## pair of neutral S and Cu atoms in vacuum, lowest electronic state found, head-on collision, by centre-of-mass energy
scalar-relativistic PBE0 results
remark: not checked against measurements
distance of closest approach (at 1 eV): 1.560 Å
distance of closest approach (at 3 eV): 1.489 Å
distance of closest approach (at 10 eV): 1.339 Å
distance of closest approach (at 30 eV): 1.136 Å
distance of closest approach (at 100 eV): 0.885 Å
distance of closest approach (at 300 eV): 0.687 Å

## pair of neutral Sb and I atoms in vacuum, lowest electronic state found, head-on collision, by centre-of-mass energy
scalar-relativistic r²SCAN results
remark: not checked against measurements
distance of closest approach (at 1 eV): 2.128 Å
distance of closest approach (at 3 eV): 2.036 Å
distance of closest approach (at 10 eV): 1.846 Å
distance of closest approach (at 30 eV): 1.597 Å
distance of closest approach (at 100 eV): 1.281 Å
distance of closest approach (at 300 eV): 1.013 Å

## pair of neutral Ne and W atoms in vacuum, lowest electronic state found, head-on collision, by centre-of-mass energy
scalar-relativistic CCSD(T) results
remark: not checked against measurements
distance of closest approach (at 1000 eV): 0.512 Å
distance of closest approach (at 3000 eV): 0.3504 Å

## an isolated pair of neutral Ar and Se atoms, lowest electronic state found, head-on collision, by centre-of-mass energy
scalar-relativistic CCSD(T) results
remark: not checked against measurements
distance of closest approach (at 1000 eV): 0.528 Å